Calculated properties

MoVNbSi [Ama2, #40] by PBEsol → formation energy from the elements -0.47 eV per atom
VTi₂C₃ [I4/mmm, #139] by PET-OMat-S (machine-learned potential) → formation energy from the elements -0.74 eV per atom
Ga₅NiCoLa [Imm2, #44] by WC (remark: doubtful: it includes the strain energy of another functional's geometry) → formation energy from the elements -0.53 eV per atom
MnMg₂I₃Br₃ [P1, #1] by LDA (remark: doubtful: it includes the strain energy of another functional's geometry) → formation energy from the elements -1.29 eV per atom
Ga₂AuBa [R-3m, #166] by r2SCAN → formation energy from the elements -0.56 eV per atom
SnSr₂O₄ [Cmce, #64] by r2SCAN+D3(BJ) → formation energy from the elements -2.71 eV per atom
SnCu₂Hf₂SiAsP [I2₁2₁2₁, #24] by r2SCAN+SOC (remark: doubtful: it includes the strain energy of another functional's geometry) → formation energy from the elements -0.50 eV per atom
ordered Ta₀.₅Nb₀.₅C [I4₁/amd, #141] by PET-OMAD-S (machine-learned potential) → formation energy from the elements -0.66 eV per atom
Zn₃Au₂Rh [P4/mmm, #123] by LDA (remark: doubtful: it includes the strain energy of another functional's geometry) → formation energy from the elements -0.30 eV per atom
Hf₂TiS₆ [P-31m, #162], two-dimensional (2D) nanosheet, 1 layer by r2SCAN+rVV10 → formation energy from the elements -1.70 eV per atom
PdTiHf [Pnma, #62] by r2SCAN → formation energy from the elements -0.41 eV per atom
Al₂AgNi [P4/mmm, #123] by PBEsol → formation energy from the elements -0.38 eV per atom